Computed values

Formula; Symmetry; System; Functional; d_min(In–Te), q = 0 [angstrom]; off-center displacement of In (charge state 0) [angstrom]; d_min(In–Te), q = -2 [angstrom]; off-center displacement of In (charge state -2) [angstrom]
BiSbTe₃; #10; In_Sb, alloy with an ordered atomic arrangement; DFT-HSE06; 2.94; 0.04; 3.17; 0.04